DFT results

AsGaIn≡As• defect near the interface of Al₂O₃ on As-ended In₀.₅Ga₀.₅As(001), 1.3 Å into the In0.5Ga0.5As from interface 1, the upper As-terminated (001) face of In0.5Ga0.5As against Al2O3, total charge 0, reaction: As-H + HCl → As-Cl + H2
functional: RPBE
remark: one path at one site in one model; not checked against measurements
asymptotic reaction energy (separated reactants to separated products): 0.44 eV

amorphous indium gallium zinc oxide with an atomic ratio of In:Ga:Zn = 1:4:1, O atom (bonded to 3 Ga at 1.84 to 1.97 Å), defect-free quenched configuration #7
functional: LAK on r²SCAN geometries
remark: such values missed their lab check; a learned potential made the glass
¹⁷O quadrupolar coupling constant C_Q: 4.42 MHz

NaCl-type GaN with 12.5% Ca and 12.5% Ge substitution on the cation sublattice, 0 GPa, Ga₃₆Ca₆Ge₆N₄₈ quasirandom supercell, single configuration
functional: HSE06 on r²SCAN+rVV10 geometries
remark: the same calculation in r2SCAN+rVV10 missed its lab check
relative energy with respect to the wurtzite phase: 701.5 meV per formula unit

am-InGaZnO₄ with a surface OH concentration of 6.9 per nm², Ti atom (in Cl2HOTi; bonded to O and 2 Cl, and to 2 O of the surface) of the adsorbed product of the step O-TiCl3* + H2O → O-TiCl2(OH)* + HCl (earlier: TiCl4 binds at O-H and loses Cl as HCl), coverage 0.86 × 10¹⁴ cm⁻²
functional: r²SCAN ΔSCF on r²SCAN+rVV10 geometries
remark: its lab check passed, but had no case like this; one small patch, and a learned potential made the glass; the surface is metastable, as it has a lower form; its calibration, in a metal, may not carry over; the product may have lower forms; less sure, as electrons probably drifted into a level that the hole pulls down; less sure for a transition metal in a compound
binding energy Eb of the titanium 2p3/2 level with respect to the vacuum level of the surface without adsorbates (calibrated to one measured line): 462.75 eV

a free-standing (110) film of 10 cation layers cut from rock salt (Fm-3m) ZnO, 2×2 cell, with 3 H2O taken up on each face per 51 Å² cell
functional: r²SCAN+rVV10
remark: not checked against measurements
total energy minus the energies of bulk wurtzite (B4, P63mc) and isolated H₂O at 0 K: 168.8 meV per cation
ΔE of the parent bulk phase versus wurtzite (P63mc): 148.0 meV per cation

rhodium aluminide (RhAl) in No. 221, random distribution of F on the Rh sublattice, 12% of Rh sites, equivalent to 6.1 per 100 total lattice sites
functional: GGA-PBEsol
remark: many defects may have changed form on relaxing
shortest F–F distance: 2.19 Å
shortest F–Rh distance: 2.30 Å
shortest F–Al distance: 1.80 Å
shortest Rh–Rh distance: 2.80 Å
shortest Rh–Al distance: 2.40 Å
shortest Al–Al distance: 2.70 Å

bare Ge(100), with buckled dimers (p(2×2)), band of the rock of CH3 bonded to N (mixed with the rock of CH3 bonded to C; N-C stretch of CH2 bonded to C and N; the higher in wavenumber of 2 such; 6 modes per cell) at the reacting site after the step Hf(NEtMe)4 → Hf(NEtMe)3* + NEtMe*, 1.3 nm² cell
functional: rev-vdW-DF2
remark: not checked against measurements; the product may have lower forms
out-of-plane IR intensity per cell: 34 km/mol

reactant complex of the gas-phase protolysis Ir(acac)(cod) + H2O2 → Ir(OOH)(cod) + Hacac, singlet; Hacac: acetylacetone (enol), acac: acetylacetonate, cod: 1,5-cyclooctadiene
functional: ωB97M-V//ωB97X-D3(BJ)
remark: not checked against measurements
enthalpy relative to the separated reactants at 298 K: -29.2 kJ/mol

non-crystalline Ga-Zn oxide of metal composition Ga:Zn = 1:1, Ga atom (neighbours O at 1.80, 1.84, 1.87 and 1.91 Å; nearest metal Zn at 3.09 Å; 4.81 Å from the defect) at an O vacancy holding one H (charge 0; as H on metal; the missing O was bonded to 3 Ga; nearest metals Ga at 1.6 Å, Ga at 2.0 Å, Ga at 2.1 Å, Zn at 3.2 Å and Zn at 3.3 Å)
functional: r²SCAN
remark: not checked against measurements; a learned potential made the glass; it may ionize in a larger cell; this method's Ga and In couplings were 30 to 70% too small in two measured radicals; the isotropic part lacks core polarization; this form is never the stable one in HSE06
isotropic average Tr(A)/3 of the ⁶⁹Ga hyperfine tensor: 40.7 MHz
principal ⁶⁹Ga hyperfine coupling constant of smallest magnitude: 38.8 MHz
⁶⁹Ga hyperfine principal value (intermediate in magnitude): 39.3 MHz
largest-magnitude principal value of the ⁶⁹Ga hyperfine tensor: 44.2 MHz

the gas-phase ion-pair formation e⁻ + Se(NMe2)(OH) → Se(OH)⁻ + NMe2⁺ (rearranged) + e⁻
functional: r²SCAN-D4//ωB97X-D3(BJ)
remark: not checked against measurements
thermodynamic threshold energy at 0 K: 6.38 eV

non-crystalline In-Zn oxide of metal composition In:Zn = 1:3, O atom (neighbours Zn at 1.95 Å (which has 4 O), Zn at 2.12 Å (4 O), In at 2.19 Å (5 O), In at 2.35 Å (6 O); 2.2 Å from the defect) at an O vacancy (charge +2; the missing O was bonded to 1 In and 4 Zn; nearest metals Zn at 2.0 Å, Zn at 2.1 Å, Zn at 2.3 Å, In at 2.4 Å and Zn at 3.0 Å)
functional: LAK ΔSCF on r²SCAN geometries
remark: not checked against measurements; a learned potential made the glass; includes a lasting rearrangement of the glass; without the cell's charged background, about 0.2 eV higher per unit of positive charge
ΔEB(O 1s) with respect to the pristine-film O average: 0.10 eV

gas-phase dissociation Sc(iPr)Cl2⁻ (rearranged) → Sc(iPr)Cl⁻ (rearranged) + Cl
functional: ωB97M-V//ωB97X-D3(BJ)
remark: not checked against measurements
D(0 K): 5.64 eV

polar Pca2₁ HfO₂ with cation-site fractions of 12.5% Sc and 6.25% Mo, 0 GPa, Hf₂₆Sc₄Mo₂O₆₄ quasirandom supercell, single configuration
functional: GGA-PBEsol
εr^S (static, mean): 24.3
κ along the long axis a (static, fixed strain): 20.6
static dielectric constant along b at fixed strain: 26.9
static k value along the polar c axis at fixed strain: 25.3

rhombohedral BaTiO3 in R3m, Fe on Ti's site
functional: HSE
remark: a charge may not be stable; the carriers may be the host's own; a further charge may be stable; this method missed its lab check
maximum stable charge state: 4 e

amorphous In-Ga oxide (In:Ga = 1:2), O atom (bonded to 1 In and 3 Ga at 1.94 to 2.23 Å), defect-free, quenched sample 3
functional: LAK on r²SCAN geometries
remark: such values missed their lab check; a learned potential made the glass
¹⁷O quadrupolar coupling constant C_Q: 1.41 MHz

initially bare anatase TiO2(001), after replacing 5.5 O per nm² by 2 Br each, removal of one surface atom as TiBr4(g), 1.28 nm² cell
functional: HSE06//r²SCAN+rVV10
remark: not checked against measurements; a rebuilt layer, which a real surface needn't reach; an upper bound; the starting surface has a lower form
E_rem, lowest value among the sites found, any ligands sourced from the surface: -0.37 eV

Zr–O cleavage reaction Zr(OH)₃–OSi(OH)₃ + HF + H₃O⁺ in water (zirconium silicate cluster model), explicit solvation by 3 extra waters, 1 molar etchant in preassociated form, bond from metal to entering group formed first
functional: LC-ωPBE-D3(BJ)/SMD//B3LYP-D4
remark: this method missed its lab check; the change with temperature is unreliable; the metal has fewer neighbors than in many solids, so may react far more easily than its film; the metal may hold too few waters; ωB97M-V's barriers on metals are below measured ones; forms with a further bridge, which can be much lower, were left out
lg(k/s⁻¹) per bond from Eyring theory at 80 °C and c(preassociated etchant) = 1 mol/L: 4.0

gaseous Mo(OOH)Br3
functional: ωB97M-V//ωB97X-D3(BJ)
ground-state spin multiplicity (2S+1): 3

α-Al2O3 in R-3c, interstitial Al, net spin 0 μB at charge -1 and 1 μB at charge -2, in a metastable form at charge -1
functional: r²SCAN + one-dimensional multiphonon theory with HSE06 coupling
remark: a lower electronic state was found; from an extrapolated curve; other routes probably dominate; such values missed their lab check badly, and real capture can be far faster
σn (direct multiphonon, 300 K, q = -1): 1.4e-24 cm²

W(110), with half a layer of O in threefold hollows (2×1), after adsorbing 21.2 F per nm², reaction HF(g) → F(surface) + 1/2 H2(g), 1.13 nm² cell
functional: RPBE//r²SCAN+rVV10
remark: r2SCAN+rVV10 missed its lab check; a rebuilt layer, which a real surface needn't reach
ΔEr averaged over coverage from 0 to this value: -0.30 eV

Zr_Ti in Ti₅Si₃(0001) (Si/Ti-terminated, site depth 0.2 Å)
functional: BEEF-vdW on rescaled rev-vdW-DF2 geometries
remark: the same calculation in rev-vdW-DF2 missed its lab check on pure metals
substitutional energy of Zr at the Ti site (μ_Zr and μ_Ti from the pure solids): -0.09 eV
energy change on moving the impurity to this site from an equivalent site 5.1 Å below the surface: 0.02 eV

IrSi in Pnma, Br trapped at a vacancy of Si
functional: r²SCAN+rVV10 on rescaled r²SCAN geometries
remark: not checked against measurements; the lowest interstitial has a host atom off its site, which may take a high barrier to reach; the small cell strains the interstitial, raising its energy
log₁₀(N_vac/N_host) for a trapped Br fraction of 0.5 at T = 100 °C: -73.5
log₁₀(N_vac/N_host) for a trapped Br fraction of 0.5 at T = 400 °C: -40.6
log₁₀(N_vac/N_host) for a trapped Br fraction of 0.5 at T = 800 °C: -25.3

Si(100)-(2×1), with one Cl on each dimer atom, etch step (*Si)2(*SiCl)SiCl + CF3(g) → (*Si)(*SiCl)SiCl(CF3) + *Si• (CF3• breaking the Si-Si back bond), 1.18 nm² cell
functional: rev-vdW-DF2//r²SCAN+rVV10
remark: r2SCAN+rVV10 missed its lab check on barriers; a higher saddle may lie on the way; a lower path may exist; semilocal DFT tends to lower or remove radicals' barriers
E(TS) − E(adsorbed reactants): 0.80 eV
transition-state energy relative to the separated reactants: 0.68 eV
backward activation energy Ea,b: 0.90 eV
overall energy barrier (largest rise from any state to a later one): 0.80 eV

α-cristobalite SiO₂(101) surface with 4.9 single silanol groups per nm², band of the Si-O stretch of OH bonded to Si (mixed with the bend of OH bonded to Si; the lower in wavenumber of 2 such; one mode per cell) at the reacting site after the step O-H* + MoCl5 → O-MoCl4* + HCl, A_cell = 1.6 nm²
functional: r²SCAN+rVV10
remark: the product may have lower forms
average bond length for the stretching mode: 1.623 Å
longitudinal Cartesian force constant between the bonded atoms: 27.1 eV/Å²
fraction of the band's vibrational character from the assigned motion: 42 %